Calculated properties

W2N (space group P63/mmc) by DFT-r2SCAN → average frequency weighted by the W partial VDOS 164 cm^-1, average frequency weighted by the N partial VDOS 527 cm^-1
chalcopyrite ZnSnAs₂ by r²SCAN+rVV10 → average frequency weighted by the Zn partial VDOS 149 cm^-1, average frequency weighted by the Sn partial VDOS 137 cm^-1, average frequency weighted by the As partial VDOS 175 cm^-1
ZnV3O8 (space group Iba2) by r²SCAN+U → average frequency weighted by the Zn partial VDOS 166 cm^-1, average frequency weighted by the V partial VDOS 376 cm^-1, average frequency weighted by the O partial VDOS 443 cm^-1
Se₂Cl₂ (space group P2₁/c) by r²SCAN+rVV10 → average frequency weighted by the Se partial VDOS 136 cm^-1, average frequency weighted by the Cl partial VDOS 145 cm^-1
ZrTe₃ (space group P2₁/m) by r²SCAN+rVV10 → average frequency weighted by the Zr partial VDOS 161 cm^-1, average frequency weighted by the Te partial VDOS 102 cm^-1
AgCuF₆ (space group R3̄) by DFT-r2SCAN → average frequency weighted by the Ag partial VDOS 201 cm^-1, average frequency weighted by the Cu partial VDOS 281 cm^-1, average frequency weighted by the F partial VDOS 294 cm^-1
SrAl₂Ge₂O₈ (space group P3̄) by DFT-r2SCAN → average frequency weighted by the Sr partial VDOS 121 cm^-1, average frequency weighted by the Al partial VDOS 489 cm^-1, average frequency weighted by the Ge partial VDOS 307 cm^-1, average frequency weighted by the O partial VDOS 479 cm^-1
NiN2Se2 (space group C2/m) by r²SCAN+rVV10 → phonon band centre 300 cm^-1, Debye characteristic temperature from the first moment of the phonon spectrum 575 K, largest phonon band gap 2086 cm^-1, zero-point vibrational energy 55.7 meV atom⁻¹, specific heat at constant volume at 298 K 0.450 J/g·K
ThRhSb (space group F-43m) by r²SCAN+rVV10 → average frequency weighted by the Th partial VDOS 107 cm^-1, average frequency weighted by the Rh partial VDOS 108 cm^-1, average frequency weighted by the Sb partial VDOS 129 cm^-1
TeF₄ (space group P2₁2₁2₁) by r²SCAN+rVV10 → average frequency weighted by the Te partial VDOS 183 cm^-1, average frequency weighted by the F partial VDOS 298 cm^-1
cubic spinel Zn2GeO4 (space group Fd-3m) by DFT-r2SCAN → average frequency weighted by the Zn partial VDOS 181 cm^-1, average frequency weighted by the Ge partial VDOS 291 cm^-1, average frequency weighted by the O partial VDOS 456 cm^-1
Na₈As₂Se (space group C2/m) by r²SCAN+rVV10 → average frequency weighted by the Na partial VDOS 149 cm^-1, average frequency weighted by the As partial VDOS 112 cm^-1, average frequency weighted by the Se partial VDOS 99 cm^-1
FeScIrO₆ (space group P3̄1c) by r²SCAN+U → phonon band centre 372 cm^-1, Debye characteristic temperature from the first moment of the phonon spectrum 713 K, largest phonon band gap 38 cm^-1, zero-point vibrational energy 69.1 meV atom⁻¹, specific heat at constant volume at 298 K 0.434 J/g·K
BaGdCuTe₃ (space group Cmcm) by r²SCAN+rVV10 → average frequency weighted by the Ba partial VDOS 78 cm^-1, average frequency weighted by the Gd partial VDOS 97 cm^-1, average frequency weighted by the Cu partial VDOS 101 cm^-1, average frequency weighted by the Te partial VDOS 103 cm^-1
cubic Li₃Bi by DFT-r2SCAN → average frequency weighted by the Li partial VDOS 265 cm^-1, average frequency weighted by the Bi partial VDOS 65 cm^-1
CoAs₂O₄ (space group P4₂/m) by r²SCAN+U → average frequency weighted by the Co partial VDOS 215 cm^-1, average frequency weighted by the As partial VDOS 226 cm^-1, average frequency weighted by the O partial VDOS 428 cm^-1
LaCu3S3 (space group P-31m) by DFT-r2SCAN → average frequency weighted by the La partial VDOS 116 cm^-1, average frequency weighted by the Cu partial VDOS 104 cm^-1, average frequency weighted by the S partial VDOS 248 cm^-1
CoAl₂Si₂ (space group C2/m) by DFT-r2SCAN → average frequency weighted by the Co partial VDOS 232 cm^-1, average frequency weighted by the Al partial VDOS 256 cm^-1, average frequency weighted by the Si partial VDOS 293 cm^-1
cotunnite-type CaH₂ by DFT-r2SCAN → average frequency weighted by the Ca partial VDOS 190 cm^-1, average frequency weighted by the H partial VDOS 876 cm^-1
ScInO₃ (space group R3̄) by DFT-r2SCAN → average frequency weighted by the Sc partial VDOS 286 cm^-1, average frequency weighted by the In partial VDOS 173 cm^-1, average frequency weighted by the O partial VDOS 423 cm^-1
Hf₂TiS₆ (space group C2/m) by r²SCAN+rVV10 → average frequency weighted by the Hf partial VDOS 111 cm^-1, average frequency weighted by the Ti partial VDOS 187 cm^-1, average frequency weighted by the S partial VDOS 261 cm^-1
Ca₂NiCoSi₄O₁₂ (space group C2) by r²SCAN+U → average frequency weighted by the Ca partial VDOS 213 cm^-1, average frequency weighted by the Ni partial VDOS 222 cm^-1, average frequency weighted by the Co partial VDOS 215 cm^-1, average frequency weighted by the Si partial VDOS 585 cm^-1, average frequency weighted by the O partial VDOS 507 cm^-1
BiPdSbO6 (space group P-31c) by DFT-r2SCAN → average frequency weighted by the Bi partial VDOS 92 cm^-1, average frequency weighted by the Pd partial VDOS 269 cm^-1, average frequency weighted by the Sb partial VDOS 231 cm^-1, average frequency weighted by the O partial VDOS 440 cm^-1
Rb₂MnH₅ (space group P4/mmm) by DFT-r2SCAN → average frequency weighted by the Rb partial VDOS 72 cm^-1, average frequency weighted by the Mn partial VDOS 166 cm^-1, average frequency weighted by the H partial VDOS 856 cm^-1